First-principles data

rhombohedral GeBi₂Te₄ [No. 166], at a pressure of 4.5 GPa | DFT (r2SCAN) | hole eff. mass (directional harmonic avg.) 0.028 m_e
rhombohedral CaAl₂ZrO₆ [No. 155], constrained to the CaAl₂TiO₆ lattice | DFT (PBE) (remark: doubtful) | hole eff. mass (directional harmonic avg.) 1.864 m_e
rhombohedral YInN₂ [No. 166] | LAK | hole eff. mass (directional harmonic avg.) 0.474 m_e
Bi2Sb2Se3Te3 [R3m], -3% biaxial strain in the (0001) plane, other dimensions held | PBE+D4 (remark: doubtful: the gap is so narrow that the bands may be inverted) | hole eff. mass (directional harmonic avg.) 0.133 m_e
monoclinic GeSi₃ [No. 8], +0.75% [100] uniaxial strain | GFN1-xTB (tight binding) | hole eff. mass (directional harmonic avg.) 0.256 m_e | strain energy per atom 0.454 meV atom⁻¹ | uniaxial stress σ (positive in tension) 0.858 GPa
trigonal GaInBN₃ [No. 156] | DFT (r2SCAN) | hole eff. mass (directional harmonic avg.) 0.447 m_e
monoclinic Ge₃Si₃N₈ [No. 6] | DFT (PBEsol) | hole eff. mass (directional harmonic avg.) 1.290 m_e
AlBN2 [P-3m1], at 4.5 GPa | PBE+D3(BJ) | hole eff. mass (directional harmonic avg.) 2.304 m_e
Sr2HgB2O6 [R-3m], -3% biaxial strain in the (0001) plane | LAK (remark: doubtful) | hole eff. mass (directional harmonic avg.) 1.239 m_e
orthorhombic diyttrium triselenide (Y₂Se₃) [No. 62] | rev-vdW-DF2 | hole eff. mass (directional harmonic avg.) 0.473 m_e
trigonal Pb₃HfZr₂Se₉ [No. 156] | DFT (r2SCAN) | hole eff. mass (directional harmonic avg.) 0.649 m_e
PbI2, sheet | PW91 | hole eff. mass (directional harmonic avg.) 1.348 m_e | average two-dimensional elastic modulus E_2D 13.66 N/m
monoclinic SrC₂N₂S₂ [No. 15], -3% (001) biaxial strain | DFT (r2SCAN) | hole eff. mass (directional harmonic avg.) 1.778 m_e | strain energy per atom 7.169 meV atom⁻¹ | mean in-plane normal stress in the tension-positive convention -1.934 GPa
In2GaAlN4 [Cm], +0.75% uniaxial strain along [100] | DFT (PBEsol) | hole eff. mass (directional harmonic avg.) 0.216 m_e | strain energy per atom 0.531 meV atom⁻¹ | uniaxial stress σ (positive in tension) 1.997 GPa
tetragonal Ga₂S₂Te [No. 109], biaxially strained by +2.4% in the (001) plane, cell otherwise fixed | DFT (PBEsol) (remark: doubtful) | hole eff. mass (directional harmonic avg.) 1.870 m_e | strain energy per atom 5.543 meV atom⁻¹
Ti2N2O [Cmc21], -1% uniaxial strain along [100] | DFT (PBEsol) (remark: doubtful) | hole eff. mass (directional harmonic avg.) 1.803 m_e
trigonal Al₄Te₂SeS [No. 156], +2% uniaxial deformation along [11̄00], cell otherwise fixed | GLLB-SC | hole eff. mass (directional harmonic avg.) 0.403 m_e
2H-carborundum, biaxially strained by +2.4% in the (101̄0) plane, cell otherwise fixed | DFT (PBEsol) | hole eff. mass (directional harmonic avg.) 0.644 m_e | strain energy per atom 20.44 meV atom⁻¹ | mean in-plane normal stress in the tension-positive convention 12.62 GPa; vs observed: unstrained SiC (α, P63mc): hole mass 1 m_e (weighted average)
trigonal InB₂N₃ [No. 156], -3.6% [0001] uniaxial strain | DFT (PBEsol) | hole eff. mass (directional harmonic avg.) 1.081 m_e
rock-salt rubidium iodide | RPBE | hole eff. mass (directional harmonic avg.) 1.576 m_e
K2TaNbO6 [R3m] | DFT (r2SCAN) (remark: doubtful) | hole eff. mass (directional harmonic avg.) 1.458 m_e
tetragonal Cs₂TaNbO₆ [No. 123] | DFT (r2SCAN) (remark: doubtful) | hole eff. mass (directional harmonic avg.) 0.586 m_e
WMo3SSe7, sheet, +2% biaxial strain in its plane | WC | hole eff. mass (directional harmonic avg.) 2.311 m_e
monoclinic lithium metaniobate (LiNbO₃) [No. 12], -0.75% (010) biaxial strain | DFT-LDA | hole eff. mass (directional harmonic avg.) 1.540 m_e
orthorhombic GaAlNP [No. 26] | revPBE+D3 (remark: doubtful: the gap is so narrow that the bands may be inverted) | hole eff. mass (directional harmonic avg.) 0.469 m_e
tetragonal Pb₃SnHf₂O₉ [No. 123] | vdW-DF2 | hole eff. mass (directional harmonic avg.) 1.797 m_e
tetragonal Zr₂PbSiO₈ [No. 82] | PBE+U (remark: doubtful) | hole eff. mass (directional harmonic avg.) 2.749 m_e
NaLiH2 [P4/mmm], +1% biaxial strain in the (001) plane | DFT (PBEsol) | hole eff. mass (directional harmonic avg.) 0.668 m_e | strain energy per atom 0.163 meV atom⁻¹ | mean in-plane normal stress in the tension-positive convention 0.701 GPa
trigonal GdScF₆ [No. 164] | DFT (PBE) (remark: doubtful) | hole eff. mass (directional harmonic avg.) 2.224 m_e
SnGeBi4Se8, sheet | GLLB-SC | hole eff. mass (directional harmonic avg.) 0.583 m_e
rhombohedral sodium lanthanum oxide (NaLaO₂) [No. 166] | DFT (PBE) | hole eff. mass (directional harmonic avg.) 1.210 m_e
monoclinic copper(I) chromite (CuCrO₂) [No. 12], +2.4% [001] uniaxial strain | DFT (PBEsol) (remark: doubtful) | hole eff. mass (directional harmonic avg.) 2.651 m_e